Computed values

| compound | system | method | remark | result |
|---|---|---|---|---|
| clean Si(001) 2×1 surface, four-dimer cell | reaction AsH3(g) → AsH2* + H* (dissociative adsorption) at the two atoms of one dimer (bare Si and bare Si), surface cell area 1.18 nm² | r2SCAN+rVV10 | this method missed its lab check on barriers | Ea (relative to the adsorbed state) 0.58 eV; TS energy vs. separated reactants -0.42 eV; barrier for the reverse reaction 2.11 eV |
| α-cristobalite SiO2(101) with 4.9 single silanols per nm² | reaction O-SiH3* + N2O → O-SiH2(OH)* + N2 (oxidant's insertion; following O-H* + SiH3(NiPr2) → O-SiH3* + HNiPr2; the grafted Si is bonded to one O of the surface), 1.63 nm² cell | HSE06-D3(BJ)//r2SCAN+rVV10 | not checked against measurements | Ea (relative to the adsorbed state) 2.20 eV; TS energy vs. separated reactants 1.92 eV; reverse activation energy from the adsorbed products 6.24 eV; maximum uphill energy along the full pathway through desorption, from any state to any later one 2.20 eV |